Calculated properties

Crystal	Symmetry	Method	Remark	Result
MgH(BH4)	P3m1	r2SCANh	-	enthalpy of formation -0.18 eV atom⁻¹
RbGa3S5	I212121	r²SCAN	the crystal is unstable	−ΔE_rxn for O2 uptake 4.22 eV per molecule